Simulation summary

compound	symmetry	system	theory	remark	result
trigonal HfZrN	P3m1	-	optB88-vdW	-	density of states within about 0.4 eV of the Fermi level 0.752 states/eV per atom
tetragonal Np$_{2}$SO	P4/mmm	-	r2SCAN	-	density of states within about 0.4 eV of the Fermi level 0.977 states/eV per atom; spin polarisation near the Fermi level 57.18 %; largest spin moment on one atom 3.683 μB; energy of mixing from NpS and NpO in the Fm-3m structure 161.8 meV/atom
monoclinic TaAlF$_{5}$	C2/m	-	PBEsol	doubtful: it relaxed to a cell whose proportions differ from the given one's by over 8%	density of states within about 0.4 eV of the Fermi level 0.804 states/eV per atom
L10 AuCu	-	-	LDA+SOC	-	density of states within about 0.4 eV of the Fermi level 0.291 states/eV per atom
rhombohedral Zr$_{3}$Ti$_{4}$N$_{7}$	R$\bar{3}$m	-	PBEsol	-	density of states within about 0.4 eV of the Fermi level 0.371 states/eV per atom; shear modulus (Hill average) 178.2 GPa; Young's modulus (Hill average) 441.2 GPa; elastic constant C11 498.8 GPa; elastic constant C12 143.2 GPa; elastic constant C13 190.1 GPa
tetragonal YHfIr$_{2}$	P4/mmm	Nb atom occupying a Hf lattice site, 1 of 8 replaced	PBEsol	-	density of states within about 0.4 eV of the Fermi level 0.694 states/eV per atom
monoclinic V$_{11}$Ir	C2/m	-	r2SCAN+SOC	-	density of states within about 0.4 eV of the Fermi level 1.208 states/eV per atom
monoclinic Ca$_{3}$Pt$_{6}$PdB$_{2}$	C2/m	-	r2SCAN-L	-	density of states within about 0.4 eV of the Fermi level 0.263 states/eV per atom
tetragonal TaMo	P4mm	-	r2SCAN	-	density of states within about 0.4 eV of the Fermi level 0.672 states/eV per atom
tetragonal NbMn$_{4}$P$_{2}$	P4$_{2}$/mnm	(001)-oriented surface, slab thickness = 9.0 Å	PBEsol	-	density of states within about 0.4 eV of the Fermi level 1.071 states/eV per atom
SnGeSe$_{4}$	-	Sb atom occupying a Sn lattice site in a sheet, 16.7% Sb substitution	r2SCAN	-	density of states within about 0.4 eV of the Fermi level 0.169 states/eV per atom
tetragonal Mg$_{3}$La$_{4}$Ag	P4/mmm	neutral La on the Mg site (14-fold site), 32 atoms per supercell	r2SCAN+SOC	-	density of states within about 0.4 eV of the Fermi level 1.003 states/eV per atom
orthorhombic HfZr$_{5}$GaSb$_{2}$	Amm2	-	PBEsol	-	density of states within about 0.4 eV of the Fermi level 0.467 states/eV per atom; shear modulus (Hill average) 64.17 GPa; Young's modulus (Hill average) 164.1 GPa; highest zone-centre vibration of the computed cell 270.3 cm⁻¹; energy of mixing from Hf6GaSb2 and Zr6GaSb2 in the P-62m structure -13.89 meV/atom; Poisson's ratio (Hill average) 0.279
Hf2Mo3Ge4	P21/c	Ga substituting for Ge (next to 1 Ge, 3 Hf and 5 Mo), 1 in 16	r2SCAN	-	density of states within about 0.4 eV of the Fermi level 0.575 states/eV per atom
hexagonal Sc$_{2}$ZrS$_{3}$	P6$_{3}$/mmc	-	vdW-DF-C09	-	density of states within about 0.4 eV of the Fermi level 0.468 states/eV per atom
cubic MnCo$_{2}$Ge	Fm$\bar{3}$m	Na atom occupying a Ge lattice site, 25% Na substitution	HSE06	-	density of states within about 0.4 eV of the Fermi level 0.388 states/eV per atom; spin polarisation near the Fermi level -37.27 %; net spin moment of the cell 30.23 μB; largest spin moment on one atom 4.050 μB